Task: estimate the r²SCAN result for NdZnON (#186).
Answer: energy of formation -1.6 eV/atom